Simulation summary

With rev-vdW-DF2//r²SCAN+rVV10, we obtain for the reaction HfCp(NMe2)3 → C11H22HfN3* + H* (by C-H scission; HfCp(NMe2)3 = (cyclopentadienyl)tris(dimethylamido)hafnium) at a full inhibitor layer of ethanol (bound by EtOH → C2H5O* + ½ H2; 6.7 per nm²), less one molecule per cell, on clean tungsten (110) surface (simulation cell cross-section 1.48 nm²) (remark: not checked against measurements; a product has no bond to the surface, and might desorb; the inhibitors move aside, over an unknown barrier; the reference layer relaxed to a lower form) a reaction energy before product desorption, relative to the separated reactants of 0.65 eV.
Calculations on the reaction CH3C(CH)OH* → CH3C(C)OH* + H* on Rh(111) with r²SCAN+rVV10//rev-vdW-DF2 (remark: not checked against measurements; the slab's lower magnetic state isn't used) yield a surface reaction energy ΔE, each adsorbate in its own cell of -0.49 eV.